Computed values

When NiPt3Pd2Au2 (No. 42) is calculated with revPBE (remark: doubtful: it includes the strain energy of another functional's geometry), the energy of formation is 0.06 eV/atom.
When AgCuIn4 (No. 97) is calculated with r2SCAN (remark: doubtful: it includes the strain energy of another functional's geometry), the energy of formation is 0.00 eV/atom.
When LaBi3 (No. 221) is calculated with LDA, the energy of formation is -0.62 eV/atom.
We ran r2SCAN on Sn3PbSi4C5Ge3 (No. 6) and found that its energy of formation is 0.50 eV/atom.
When tantalum pentoxide (Ta2O5) (No. 65) is calculated with r2SCAN (remark: doubtful: it includes the strain energy of another functional's geometry), the energy of formation is -3.10 eV/atom. As measured, Ta2O5 (β, orthorhombic) has a formation enthalpy of -2047.3 kJ/mol.
When ordered Na0.75Li0.25TaO3 (No. 155) is calculated with SevenNet-0 (machine-learned potential), the energy of formation is -2.69 eV/atom.
When Lu2Pd2Pb (No. 127) is calculated with PET-OMat-S (machine-learned potential), the energy of formation is -0.84 eV/atom.
We ran r2SCAN on WGeSi (No. 8) and found that its energy of formation is -0.07 eV/atom.
When stishovite (silica) (No. 136) is calculated with PBE, the energy of formation is -2.59 eV/atom. When it is measured, the formation enthalpy is -874.4 kJ/mol (stishovite, 298 K).
We ran r2SCAN on ordered SrHf0.75Zr0.25O3 (No. 83) (remark: doubtful: it includes the strain energy of another functional's geometry) and found that its energy of formation is -3.72 eV/atom.
We ran PET-OMat-S (machine-learned potential) on ordered Ta0.5Nb0.5P (No. 8) and found that its energy of formation is -0.95 eV/atom.
We ran PBE+D3(BJ) on ordered InSe0.5S0.5 (No. 160) and found that its energy of formation is -0.54 eV/atom.
We ran LAK on hafnium silicate (HfSiO4) (No. 109) (remark: doubtful: it includes the strain energy of another functional's geometry) and found that its energy of formation is -3.21 eV/atom. In experiments on HfSiO4 (hafnon (zircon structure), I41/amd), the formation enthalpy is -2050.6 kJ/mol (298 K, drop solution calorimetry).
When TiGe3O8 (No. 71) is calculated with r2SCAN (remark: doubtful: it includes the strain energy of another functional's geometry), the energy of formation is -2.20 eV/atom.
We ran PBEsol on orthorhombic yttrium orthoaluminate and found that its energy of formation is -3.44 eV/atom. As measured, it has a formation enthalpy of -1813.4 kJ/mol (perovskite, 298 K).
When ordered GeSb2Se1.5Te2.5 (No. 8) is calculated with LDA (remark: doubtful: it includes the strain energy of another functional's geometry), the energy of formation is -0.12 eV/atom.
We ran r2SCAN on luzonite AlGa3As4 (P-43m) (remark: doubtful: it includes the strain energy of another functional's geometry) and found that its energy of formation is -0.50 eV/atom.
When a sheet of Ga6Se3TeS2 is calculated with PBEsol, the energy of formation is -0.54 eV/atom.
We ran PBE on Zr3Au4Pb2 (No. 189) (remark: doubtful: it includes the strain energy of another functional's geometry) and found that its energy of formation is -0.23 eV/atom.
When In2GaAsSb2 (No. 156) is calculated with PBE, the energy of formation is -0.17 eV/atom.
When a two-dimensional crystal of lanthanum tritelluride (LaTe3) (No. 63) (1 layer) is calculated with vdW-DF-C09, the energy of formation is -1.02 eV/atom.
We ran MACE-MPA-0 (machine-learned potential) on ordered Cs0.5Rb0.5CdBr3 (No. 225) and found that its energy of formation is -1.37 eV/atom.
We ran BLYP on Sc3In4GaBAl3N12 (P3) (remark: doubtful: it includes the strain energy of another functional's geometry) and found that its energy of formation is -0.94 eV/atom.
When strontium carbide-I is calculated with PBEsol (remark: doubtful: it includes the strain energy of another functional's geometry), the energy of formation is 0.10 eV/atom. When it is measured, the formation enthalpy is -18 kcal/mol (298 K).
When LaScTa2O8 (No. 82) is calculated with MACE-MPA-0 (machine-learned potential), the energy of formation is -3.30 eV/atom.
When InGaPAs (R3m) is calculated with r2SCAN (remark: doubtful: it includes the strain energy of another functional's geometry), the energy of formation is -0.37 eV/atom.
We ran PBE on monoclinic CoGe (C2/m) and found that its energy of formation is -0.21 eV/atom.
When a two-dimensional crystal of MoSTe (No. 160) (1 layer) is calculated with PET-OMAD-S+D3(BJ) (machine-learned potential), the energy of formation is -0.43 eV/atom.
We ran LDA on Y2TaSbO8 (No. 3) (remark: doubtful: it includes the strain energy of another functional's geometry) and found that its energy of formation is -3.17 eV/atom.
We ran PET-OMAD-S (machine-learned potential) on ordered Mg0.5Zn0.5Se0.25Te0.75 (No. 6) and found that its energy of formation is -0.64 eV/atom.
When Mg2GeZnO4 (No. 10) is calculated with PBE, the energy of formation is -1.75 eV/atom.
When Cs2H6SnO6 (No. 148) is calculated with PBE, the energy of formation is -1.32 eV/atom.